Simulation summary

r2SCAN gives TmMg3 (space group P63/mmc) (remark: 4f levels left out) a calculated electronic band gap of 0.00 eV.

HSE06 gives CaLa4Te7 (space group P-3m1) a calculated electronic band gap of 1.82 eV.

HSE06 gives RhSbSe (space group P2_13, cubic) a calculated electronic band gap of 1.21 eV.

PBE predicts that NiHfN (space group P4/nmm, tetragonal) has a calculated electronic band gap of 0.00 eV.

HSE06 predicts that KTeO3 (space group Fm-3m, cubic) has a calculated electronic band gap of 0.54 eV.

PBE gives BaWSiN4 (space group I-4, tetragonal) a calculated electronic band gap of 2.51 eV.

r2SCAN predicts that Th(PO4)F (space group Pnma) has a calculated electronic band gap of 5.70 eV.

PBE0 gives KSnF3 (space group R3c, rhombohedral) a calculated electronic band gap of 5.85 eV.

HSEsol gives Lu2O2IBr (space group P2_1/m, monoclinic) a calculated electronic band gap of 4.43 eV.

GW (G₀W₀@HSE06) gives Cs2AgSb (space group Cmcm, orthorhombic) (start: HSE06) a calculated electronic band gap of 2.27 eV.

HSE06 gives LaAuSn (space group P6_3mc, hexagonal) a calculated electronic band gap of 0.00 eV.

r2SCAN gives triclinic NaCuF3 a calculated electronic band gap of 1.36 eV.

r2SCAN+U predicts that BeMnCrO4 (space group P2_1/c, monoclinic) has a calculated electronic band gap of 1.38 eV.

PBE predicts that As (space group Cmmm, orthorhombic) (no spin) has a calculated electronic band gap of 0.00 eV. As measured, As (grey amorphous) has a band gap of 1.2 eV (300 K).

HSE06 predicts that Sr2CdUO6 (space group P21/c) has a calculated electronic band gap of 3.77 eV.

HSE06 gives NaScS2 (space group Fd-3m) a calculated electronic band gap of 2.58 eV.